Crystal, Case, Functional, Remark, Result
"thermal atomic layer deposition of Mo on Mo(110) using Mo(C6H6)(CO)3, O2 and CH3OH, pulsed in that order", "doses: 10 Pa for 2 s then 100 Pa for 10 s then 100 Pa for 10 s, with 5 s purges", a mean-field microkinetic model on r2SCAN+rVV10//rev-vdW-DF2 (worse than guessing on published processes), "this model missed its lab check; the model has no sink for the precursor's carbon, so any that stays limits growth; saturation is unsure, as dense layers rebuild the surface; self-limited growth; the precursor alone deposits more if its residues can form a compound", net Mo atom uptake per ALD cycle at 400 °C 0.17 atoms/nm²
"thermal atomic layer deposition of MoSi2 from MoCl5, followed by Si2Cl6 and then H2, on the Si-terminated (112) surface of tetragonal MoSi2", "doses: 10 Pa for 2 s then 100 Pa for 10 s then 100 Pa for 10 s, with 5 s purges", a mean-field microkinetic model on r2SCAN+rVV10//rev-vdW-DF2 (worse than guessing on published processes), "this model missed its lab check; some by-products' volatility is assumed; saturation is unsure, as dense layers rebuild the surface; etching; that may be false, as this functional puts deposition too far uphill; the amount may depend on the film's assumed reach", net Mo atom uptake per ALD cycle at 300 °C -4.3 atoms/nm²; net Si atom uptake per ALD cycle at 300 °C -8.6 atoms/nm²; net Mo atom uptake per ALD cycle at 400 °C -5.0 atoms/nm²; net Si atom uptake per ALD cycle at 400 °C -10 atoms/nm²